Simulation summary

Formula	Symmetry	Functional	Vibrational frequency with the highest IR intensity [cm⁻¹]	Integrated intensity of the strongest infrared absorption band [km/mol]	ΣI_IR [km/mol]	Maximum polar LO phonon wavenumber [cm⁻¹]
Ta2CuF12	P-1, triclinic	r2SCAN+rVV10 and HSE06	573	857	4215	746
Tb2S3	Pnma	r²SCAN	207	633	2524	347